r2SCAN+rVV10 gives monoclinic Rb2ThTe3 (C2/m, no. 12) an enthalpy of formation of -1.46 eV/atom.
r²SCAN predicts that rhombohedral Na2AgScF6 (R3, no. 146) has an enthalpy of formation of -3.13 eV/atom.